Computed values

Calculations on the B_Si defect near the polar-face SiO₂/4H-SiC interface (3.7 Å deep in 4H-SiC, interface 1, Si-face (0001) 4H-SiC/SiO₂) with HISS (remark: one site in one model; shallow levels aren't counted) yield a q(E_F = E_VBM), 4H-SiC of 0.00 e and a stable defect charge in the n-type limit (E_F = E_CBM) of 4H-SiC of -1 e.